First-principles data

## ordered Sc0.75In0.25N in Pmmm, (010) plane strained biaxially by -2.4%
r2SCAN results
cell volume per atom: 11.4 Å3/atom

## CaMn2As2 in P-3m1
MS-B86bl results
remark: not the ground state
formation energy per atom: -0.59 eV per atom

## InGaB2Sb4 in Amm2
HSE06 results
remark: without LO-TO splitting
highest phonon wavenumber at q = 0 (without LO–TO splitting): 530 1/cm

## TlInF2 in Imma
LDA results
remark: doubtful: the cell and its end members may not have kept one structure
mixing energy relative to TlF and InF in the P4/nmm structure: -3.715 meV/atom

## Ru2Ga3 in I4/mmm, +1.5% uniaxial strain along [100]
r2SCAN results
cell volume per atom: 13.9 Å3/atom

## Ta2NbVS8 in Pmm2
LDA results
remark: doubtful
net spin moment: 0.08 μB/atom

## Nb2WZn in P4/mmm
PET-OMat-S (machine-learned potential) results
cell volume per atom: 16.8 Å3/atom

## Mo4SnGeC2 in P-6m2
r2SCAN results
cell volume per atom: 14.0 Å3/atom

## IrSbP in P21/c
PBEsol results
calculated minimum direct band gap: 1.000 eV

## Mg4TeSe3 in P-43m
LDA results
longitudinal sound velocity v_l (polycrystalline): 4.341 km/s
v_t (polycrystal): 2.024 km/s
Debye temperature (elastic): 226.5 K

## Co2Si3 in P-3m1
PBEsol results
formation energy per atom: -0.59 eV per atom

## BaFeZnF6 in P312
r2SCAN results
maximum spin magnetic moment on a single atom: 3.595 Bohr magnetons

## Rb2CdF4 in I4/mmm
r2SCAN results
formation energy per atom: -2.77 eV per atom

## LaNiAl4Ge2 in R-3m, (0001) plane strained biaxially by -2%
MACE-MPA-0 (machine-learned potential) results
cell volume per atom: 19.4 Å3/atom

## ScAgSi in P-6m2
AM05 results
formation energy per atom: -0.52 eV per atom

## Cd6TeS5 in P1
PBEsol results
formation energy per atom: -0.49 eV per atom